| compound | symmetry | case | functional | remark | result |
|---|---|---|---|---|---|
| ZnIr2Ga | Fm-3m | - | HSE06 | - | calculated band gap 0.00 eV |
| FeCo3S4 | I-42m | - | rVV10 | - | net magnetic moment μ 0.09 Bohr magnetons per atom |
| Be3ZnS3Se | R3m | - | r2SCAN+SOC | doubtful: it includes the strain energy of another functional's geometry | ΔH_f -1.05 eV/atom |
| Cs3RbTe2 | P-4m2 | (001) plane strained biaxially by +1.5%, remaining dimensions unchanged | r2SCAN+D3(BJ) | - | total energy per atom referenced to zero strain 2.076 meV atom⁻¹; mean biaxial stress (tension positive) 0.378 GPa |
| WNi3Pt | Cm | - | PBEsol | - | v_L (polycrystal) 5.297 km s⁻¹; polycrystalline shear wave velocity 2.701 km s⁻¹; Debye temperature from elastic constants 390.6 K |
| β-InSe | P63/mmc | ε_[1-100] = +2%, uniaxial | optB88-vdW | - | lowest optical phonon frequency at Γ (imaginary shown as negative) 14.78 cm⁻¹ |
| TeS2 | R-3m | -3% biaxial strain in the (0001) plane, other dimensions held | HSE06+D3 | - | calculated band gap 1.00 eV |
| ZrZnCu | P-6m2 | in the unit cell of ZrAuCu | r2SCAN | - | ρ_ph(300 K) in the ab plane 103.8 μΩ·cm; electron mean free path λ (300 K) 2.115 nm |